Crystal; Symmetry; System; Method; Result
MoCrC₂; P3̄m1; substitutional vanadium impurity at the Cr site (site 1 of 2), 1 in 8; DFT (r2SCAN); "cell parameter a 5.677 Å; c 5.454 Å; average nearest-neighbor distance at the 6-coordinate dopant site 2.116 Å; change in average atomic volume 0.570 %"
PbSn₃Te₂Se₂; Cmmm; -; PET-OMAD-S (machine-learned potential); average volume per atom 29 Å³ per atom
(001) marcasite-type ruthenium dinitride surface; -; 5.3 Å film; WC; work function Φ 3.7 eV
WIr3; -; (100) film, about 9 Å thick ({0001} on the underlying hexagonal axes), with Co for the outermost Ir; hybrid DFT (HSE06); magnetic moment 0.6 Bohr magnetons per atom
Cu2NiAsS4; I-42m; (100) surface, 7.8 Å film; DFT (r2SCAN); work function Φ 5.2 eV
orthorhombic MgSiN2; Pna21; Ca substituting for Mg, 1 in 8; DFT-PBEsol; substitution energy E_sub 0.2 eV
In2AlP3; C2221; neutral P vacancy (next to 2 Al and 2 In), 24-atom cell; DFT (r2SCAN); "average outward movement of the atoms coordinating the defect site -0.106 Å; maximum change in position of a host atom 0.720 Å"
Ca₂IrNi₄Sb₃; C222; substitutional Fe impurity at the Ni site (Fe_Ni) (site 3 of 3), 1 in 12; HISS; "density of states within about 0.4 eV of the Fermi energy 0.356 states/eV per atom; spin polarization around the Fermi energy -4.52 %; total spin moment per cell 9.421 μ_B; maximum local spin moment 3.229 μ_B"
Ca₃Cu₂Ni₂As₄; P3̄m1; substitutional Ti impurity at the Ca site (Ti_Ca) (next to 6 As and 6 Cu), 1 in 9; HSE12s; "density of states within about 0.4 eV of the Fermi energy 0.279 states/eV per atom; spin polarization around the Fermi energy 1.99 %; total spin moment per cell 8.516 μ_B; maximum local spin moment 1.641 μ_B"
(101̄0) HfCuZn surface; P6̄2m; 5.8 Å film; PET-OMAD-S (machine-learned potential); surface formation energy 2.2 J/m²
TaRhNi4; F-43m; neutral Ni vacancy, 24-atom cell; DFT-PBEsol; density of states within about 0.4 eV of the Fermi energy 1.231 states/eV per atom
ScIn; P4/mmm; substitutional Hf impurity at the Sc site (Hf_Sc), 1 in 16; hybrid DFT (HSE06); substitution energy E_sub 0.7 eV
Ga₂Al₃P₃Sb₂; Imm2; neutral antisite P on the Ga sublattice (P_Ga), 30-atom cell; SCAN0; "computed largest gap near E_F 1.455 eV; computed E_gap (HOMO-LUMO) 1.455 eV"
PbZnTe₂; R3m; isolated sheet, 1 layer; HSE06+D3; computed min. direct gap 2.115 eV
(101̄1) Ta₇V₆ surface; R3̄m; 8.6 Å film; HSE12; density of states within about 0.2 eV of the Fermi energy 0.598 states/eV per atom
Sc₂ZnN; Cmcm; -; MACE-MPA-0 (machine-learned potential); average volume per atom 15 Å³ per atom